Computed values

[Zr(OH)4(H2O)2](aq) + H⁺(aq) + Br⁻(aq) = [ZrBr(OH)3(H2O)2](aq) + H2O
functional: ωB97M-V/SMD//B3LYP-D4 with 12 explicit outer waters plus a DLPNO-CCSD(T) correction found without them
remark: not checked against measurements, and ωB97M-V/SMD's mean absolute error on binding constants is 1.8 log units
decimal logarithm of the equilibrium constant K at 25 °C: 2.3

an isolated pair of neutral S and W atoms, lowest electronic state found, positive if the W end is positive
functional: scalar-relativistic r2SCAN
dipole moment at R = 2 Å: 2.96 D